Crystal  Space group  Functional  Formation energy [eV/atom]
MnReF6  R-3  r2SCAN+U  -2.59